Computed values

compound	space group	case	theory	remark	result
monoclinic ZrO2	P21/c	interstitial C, net spin 0 μB at charge +2 and 1 μB at charge +1	r²SCAN + one-dimensional multiphonon theory with HSE06 coupling	one charge is never the lowest (negative U); the host also self-traps holes; depends on where the coupling is taken; such values missed their lab check badly, and real capture can be far faster	direct MPE hole capture cross section at room temperature (initial charge +1) 1.4e-19 cm²
monoclinic HfO2	P21/c	C on O's site next to Sn on Hf's site, on the O site with 3 Hf neighbours at a mean 2.08 Å, net spin 2 μB at charge 0 and 1 μB at charge -1, in a metastable form at charge -1	r²SCAN + one-dimensional multiphonon theory with HSE06 coupling	one charge is never the lowest (negative U); the spin is unsure; such values missed their lab check badly, and real capture can be far faster	electron capture cross section by direct multiphonon emission at room temperature for the defect in charge state 0 3.2e-20 cm²
rutile TiO2	-	cobalt-for-titanium substitution, total magnetic moment 3 μB for q = +2 and 2 μB for q = +1	HISS + one-dimensional multiphonon theory with HSE06 coupling	the same atoms are lower as another defect; one charge is never the lowest (negative U); depends on the cell's size; the host also self-traps holes; from an extrapolated curve; such values missed their lab check badly, and real capture can be far faster	direct MPE hole capture cross section at room temperature (initial charge +1) 3.6e-15 cm²
InGaZnO4	P2/m, No. 10	hafnium-for-indium substitution complexed with an oxygen interstitial, cation-ordered structure, In site coordinated by 6 O, average distance 2.19 Å, total magnetic moment 1 μB for q = +2 and 0 μB for q = +1	HSE06 + one-dimensional multiphonon theory	such values missed their lab check badly, and real capture can be far faster	direct MPE hole capture cross section at room temperature (initial charge +1) 8.1e-21 cm²; direct MPE hole capture cross section at 150 K (initial charge +1) 9.3e-23 cm²; direct MPE hole capture cross section at 450 K (initial charge +1) 6.5e-20 cm²; hole trapping coefficient at room temperature via direct multiphonon emission, trap charge state +1 prior to capture 6.6e-14 cm³/s; activation energy of the hole capture cross section near 300 K for charge state +1 0.15 eV
α-quartz SiO2	-	germanium-for-silicon substitution complexed with interstitial sodium, spin state with total moment 0 μB for defect charge +1 and 1 μB for defect charge 0, metastable form of the defect at charge 0	HSE06 + one-dimensional multiphonon theory	one charge is never the lowest (negative U); the carrier changes its orbital on the way; from an extrapolated curve; near or past the s-wave limit, so it only shows fast capture; such values missed their lab check badly, and real capture can be far faster	electron capture cross section by direct multiphonon emission at room temperature for the defect in charge state +1 1e-12 cm²; electron capture cross section by direct multiphonon emission at 150 K for the defect in charge state +1 1.1e-12 cm²; electron capture cross section by direct multiphonon emission at 450 K for the defect in charge state +1 9.1e-13 cm²; direct multiphonon electron capture coefficient at room temperature for the defect in charge state +1 1.7e-05 cm³/s; activation energy of the electron capture cross-section near 300 K, charge state +1 0.00 eV
wurtzite GaN	P63mc	Ge on Ga's site next to Mn on Ga's site, net spin 4 μB at charge +1 and 5 μB at charge 0	HISS + one-dimensional multiphonon theory with HSE06 coupling	other routes probably dominate; such values missed their lab check badly, and real capture can be far faster	electron capture cross section by direct multiphonon emission at room temperature for the defect in charge state +1 5e-24 cm²
Si-I	-	substitutional platinum impurity complexed with interstitial carbon, spin state with total moment 0 μB for defect charge 0 and 1 μB for defect charge -1, metastable form of the defect at charge 0	HSE06 + one-dimensional multiphonon theory	the same atoms are lower as another defect; a lower electronic state was found; the carrier changes its orbital on the way; from an extrapolated curve; near or past the s-wave limit, so it only shows fast capture; such values missed their lab check badly, and real capture can be far faster	direct MPE hole capture cross section at room temperature (initial charge -1) 3.7e-13 cm²; direct MPE hole capture cross section at 150 K (initial charge -1) 9.7e-13 cm²; direct MPE hole capture cross section at 450 K (initial charge -1) 2.1e-13 cm²; hole trapping coefficient at room temperature via direct multiphonon emission, trap charge state -1 prior to capture 5.7e-06 cm³/s; activation energy of the hole capture cross section near 300 K for charge state -1 -0.04 eV
beta-Si3N4	P6_3/m, No. 176	carbon-for-silicon substitution complexed with a nitrogen vacancy, on N bonded to 3 Si at 1.73 Å on average, magnetization 1 μB per cell at charge 0 and 0 μB per cell at charge -1, not the lowest-energy form at charge -1	HSE06 + one-dimensional multiphonon theory	depends on where the coupling is taken; such values missed their lab check badly, and real capture can be far faster	electron capture cross section by direct multiphonon emission at room temperature for the defect in charge state 0 6.5e-15 cm²; electron capture cross section by direct multiphonon emission at 150 K for the defect in charge state 0 7.6e-15 cm²; electron capture cross section by direct multiphonon emission at 450 K for the defect in charge state 0 6.7e-15 cm²; direct multiphonon electron capture coefficient at room temperature for the defect in charge state 0 9e-08 cm³/s; activation energy of the electron capture cross-section near 300 K, charge state 0 0.00 eV
HfZrO4	Pc, No. 7	oxygen–zirconium divacancy, O site, 2 Hf + 1 Zr neighbours at a mean 2.11 Å, net moment 1 μB at charge +1 and 0 μB at charge 0, metastable form at charge 0	r²SCAN + one-dimensional multiphonon theory with HSE06 coupling	the host also self-traps holes; from an extrapolated curve; near or past the s-wave limit, so it only shows fast capture; such values missed their lab check badly, and real capture can be far faster	direct MPE hole capture cross section at room temperature (initial charge 0) 1.1e-14 cm²
α-Al2O3	-	silver-for-aluminum substitution, total magnetic moment 1 μB for q = -1 and 0 μB for q = -2	HSE06 + one-dimensional multiphonon theory	from an extrapolated curve; other routes probably dominate; such values missed their lab check badly, and real capture can be far faster	direct MPE hole capture cross section at room temperature (initial charge -2) 2.3e-23 cm²; direct MPE hole capture cross section at 150 K (initial charge -2) 3.5e-24 cm²; direct MPE hole capture cross section at 450 K (initial charge -2) 2.2e-22 cm²; hole trapping coefficient at room temperature via direct multiphonon emission, trap charge state -2 prior to capture 1.9e-16 cm³/s; activation energy of the hole capture cross section near 300 K for charge state -2 0.12 eV
rutile SnO2	P4_2/mnm, No. 136	gold-for-tin substitution, total magnetic moment 0 μB for q = +1 and 1 μB for q = 0	DD-r²SCAN + one-dimensional multiphonon theory with HSE06 coupling	other routes probably dominate; such values missed their lab check badly, and real capture can be far faster	direct MPE hole capture cross section at room temperature (initial charge 0) 2.6e-22 cm²
4H-SiC	-	magnesium-for-silicon substitution complexed with a silicon-on-carbon antisite, on the quasi-cubic site of C and the quasi-cubic site of Si, net spin 0 μB at charge 0 and 1 μB at charge -1	DD-r²SCAN + one-dimensional multiphonon theory with HSE06 coupling	other routes probably dominate; such values missed their lab check badly, and real capture can be far faster	direct MPE hole capture cross section at room temperature (initial charge -1) 1e-21 cm²
zinc blende SiGe	-	gallium-for-silicon substitution complexed with a germanium vacancy, ordered alloy, total magnetic moment 0 μB for q = +1 and 1 μB for q = 0	HSE06 + one-dimensional multiphonon theory	the same atoms are lower as another defect; the carrier changes its orbital on the way; such values missed their lab check badly, and real capture can be far faster	direct MPE hole capture cross section at room temperature (initial charge 0) 2e-14 cm²; direct MPE hole capture cross section at 150 K (initial charge 0) 2.7e-14 cm²; direct MPE hole capture cross section at 450 K (initial charge 0) 1.5e-14 cm²; hole trapping coefficient at room temperature via direct multiphonon emission, trap charge state 0 prior to capture 3.4e-07 cm³/s; activation energy of the hole capture cross section near 300 K for charge state 0 -0.02 eV
antiferrodistortive SrTiO3	-	gold-for-titanium substitution, total magnetic moment 0 μB for q = +1 and 1 μB for q = 0	DD-r²SCAN + one-dimensional multiphonon theory with HSE06 coupling	one charge is never the lowest (negative U); the carrier changes its orbital on the way; depends on the cell's size; may include a distortion of the host itself; from an extrapolated curve; other routes probably dominate; such values missed their lab check badly, and real capture can be far faster	electron capture cross section by direct multiphonon emission at room temperature for the defect in charge state +1 1.7e-16 cm²
zinc-blende GaAs	F-43m	Os on Ga's site, net spin 0 μB at charge +1 and 1 μB at charge 0	HSE06 + one-dimensional multiphonon theory	from an extrapolated curve; other routes probably dominate; such values missed their lab check badly, and real capture can be far faster	electron capture cross section by direct multiphonon emission at room temperature for the defect in charge state +1 3e-19 cm²; electron capture cross section by direct multiphonon emission at 150 K for the defect in charge state +1 2.6e-21 cm²; electron capture cross section by direct multiphonon emission at 450 K for the defect in charge state +1 3.5e-18 cm²; direct multiphonon electron capture coefficient at room temperature for the defect in charge state +1 1.4e-11 cm³/s; activation energy of the electron capture cross-section near 300 K, charge state +1 0.17 eV
C-type Y2O3	-	yttrium vacancy, Y site with O coordination number 6 and average bond distance 2.28 Å, supercell moment 2 μB for charge +1, 1 μB for charge 0	HSE06 + one-dimensional multiphonon theory	the carrier moves to other atoms on the way, and a lower barrier may exist; the host also self-traps holes; such values missed their lab check badly, and real capture can be far faster	direct MPE hole capture cross section at room temperature (initial charge 0) 1.1e-14 cm²; direct MPE hole capture cross section at 150 K (initial charge 0) 1.7e-14 cm²; direct MPE hole capture cross section at 450 K (initial charge 0) 8.4e-15 cm²; hole trapping coefficient at room temperature via direct multiphonon emission, trap charge state 0 prior to capture 7.7e-08 cm³/s; activation energy of the hole capture cross section near 300 K for charge state 0 -0.02 eV
w-AlN	-	lithium-for-aluminum substitution, total magnetic moment 1 μB for q = -1 and 0 μB for q = -2	DD-r²SCAN + one-dimensional multiphonon theory with HSE06 coupling	from an extrapolated curve; other routes probably dominate; such values missed their lab check badly, and real capture can be far faster	direct MPE hole capture cross section at room temperature (initial charge -2) 4.8e-17 cm²
wurtzite ZnO	P6_3mc, No. 186	gallium-for-zinc substitution complexed with a zinc vacancy, total magnetic moment 2 μB for q = +1 and 1 μB for q = 0	r²SCAN + one-dimensional multiphonon theory with HSE06 coupling	less sure for a partly filled level; one charge would lose its carrier to a band; from an extrapolated curve; other routes probably dominate; such values missed their lab check badly, and real capture can be far faster	electron capture cross section by direct multiphonon emission at room temperature for the defect in charge state +1 4.6e-24 cm²
CuAu-I ordered InGaAs2	P-4m2	Sb on Ga's site, net spin 0 μB at charge +2 and 1 μB at charge +1	HISS + one-dimensional multiphonon theory with HSE06 coupling	such values missed their lab check badly, and real capture can be far faster	electron capture cross section by direct multiphonon emission at room temperature for the defect in charge state +2 5.8e-13 cm²
MgO	Fm-3m, No. 225	gold-for-magnesium substitution, total magnetic moment 1 μB for q = 0 and 0 μB for q = -1	DD-r²SCAN + one-dimensional multiphonon theory with HSE06 coupling	depends on where the coupling is taken; such values missed their lab check badly, and real capture can be far faster	electron capture cross section by direct multiphonon emission at room temperature for the defect in charge state 0 2.7e-24 cm²
bixbyite In2O3	Ia-3, No. 206	nitrogen-for-oxygen substitution complexed with an indium vacancy, In site with O coordination number 6 and average bond distance 2.19 Å, supercell moment 0 μB for charge +2, 1 μB for charge +1	r²SCAN + one-dimensional multiphonon theory with HSE06 coupling	it has rearranged away from the named sites; one charge is never the lowest (negative U); from an extrapolated curve; other routes probably dominate; such values missed their lab check badly, and real capture can be far faster	electron capture cross section by direct multiphonon emission at room temperature for the defect in charge state +2 1.3e-18 cm²
diamond-cubic Ge	Fd-3m, No. 227	substitutional aluminum impurity complexed with a substitutional aluminum impurity, total magnetic moment 1 μB for q = -1 and 0 μB for q = -2	HISS + one-dimensional multiphonon theory with HSE06 coupling	the pair isn't bound at some charges; such values missed their lab check badly, and real capture can be far faster	electron capture cross section by direct multiphonon emission at room temperature for the defect in charge state -1 2.2e-18 cm²
zircon-type ZrSiO4	-	nitrogen-for-oxygen substitution, total magnetic moment 1 μB for q = 0 and 0 μB for q = -1	r²SCAN + one-dimensional multiphonon theory with HSE06 coupling	from an extrapolated curve; other routes probably dominate; near or past the s-wave limit, so it only shows fast capture; such values missed their lab check badly, and real capture can be far faster	direct MPE hole capture cross section at room temperature (initial charge -1) 4.1e-14 cm²
sphalerite ZnTe	-	zinc vacancy, total magnetic moment 0 μB for q = 0 and 1 μB for q = -1	r²SCAN + one-dimensional multiphonon theory with HSE06 coupling	the spin is unsure; one vibration describes it poorly; one charge would lose its carrier to a band; from an extrapolated curve; other routes probably dominate; such values missed their lab check badly, and real capture can be far faster	direct MPE hole capture cross section at room temperature (initial charge -1) 9.3e-21 cm²
rhombohedral LaAlO3	R-3c, No. 167	titanium-for-aluminum substitution, total magnetic moment 0 μB for q = +1 and 1 μB for q = 0	HSE06 + one-dimensional multiphonon theory	from an extrapolated curve; other routes probably dominate; depends on where the coupling is taken; such values missed their lab check badly, and real capture can be far faster	electron capture cross section by direct multiphonon emission at room temperature for the defect in charge state +1 1.3e-16 cm²; electron capture cross section by direct multiphonon emission at 150 K for the defect in charge state +1 2.1e-16 cm²; electron capture cross section by direct multiphonon emission at 450 K for the defect in charge state +1 1e-16 cm²; direct multiphonon electron capture coefficient at room temperature for the defect in charge state +1 2e-09 cm³/s; activation energy of the electron capture cross-section near 300 K, charge state +1 -0.02 eV
zinc blende BAs	-	scandium-for-boron substitution, total magnetic moment 1 μB for q = +1 and 0 μB for q = 0	HISS + one-dimensional multiphonon theory with HSE06 coupling	it has rearranged away from the named sites; one vibration describes it poorly; from an extrapolated curve; such values missed their lab check badly, and real capture can be far faster	direct MPE hole capture cross section at room temperature (initial charge 0) 5.8e-15 cm²
beta-Ga2O3	-	sulfur-for-oxygen substitution complexed with a gallium vacancy, on an Ga site with 4 O neighbours (mean 1.84 Å) and an O site with 4 Ga neighbours (mean 2.01 Å), total moment 1 μB at q = +2 and 0 μB at q = +1, metastable geometry at q = +2 and +1	HISS + one-dimensional multiphonon theory with HSE06 coupling	it has rearranged away from the named sites; one charge is never the lowest (negative U); the same atoms are lower as another defect; other routes probably dominate; such values missed their lab check badly, and real capture can be far faster	electron capture cross section by direct multiphonon emission at room temperature for the defect in charge state +2 2.9e-18 cm²